The 1/2⟨111⟩ dislocation with its line perpendicular to the Burgers vector in cubic molybdenum in #229 (slip vector 1/2⟨111⟩ on (110), line sense along ⟨112⟩, dipole configuration with 24 Å between the two cores) was studied in DFT-PBEsol (remark: not checked against measurements), where its minimum Voronoi atomic volume deviation from the bulk value in the core region equals -4.9 %, its max. ΔV/V$_{bulk}$ of the atomic Voronoi cells at the core equals 15.5 % and its w$_{edge}$ (25–75% of the edge slip) equals 5.1 Å.
bond scission in SiHBr* yielding SiBr* + H* on hexagonal MoSi$_{2}$(10$\bar{1}$1) terminated by Si atoms was studied in RPBE//rev-vdW-DF2 (remark: not checked against measurements), where its ΔE$_{rxn}$ (species adsorbed separately) equals -0.52 eV.